First-principles data

RPBE//rev-vdW-DF2 run on reaction Ru(C2H5)Cp(CO)2(g) + 2 HCHO(g) → Ru(s) + 7/2 C2H2(g) + 4 CO(g) + 7/2 H2(g) (remark: this method missed its lab check, putting depositions too far uphill) finished: electronic reaction energy = 9.91 eV, reaction free energy with each gas at 1 bar (200 °C) = 3.33 eV, reaction free energy with each gas at 1 bar (300 °C) = 2.19 eV, reaction free energy with each gas at 1 bar (400 °C) = 1.03 eV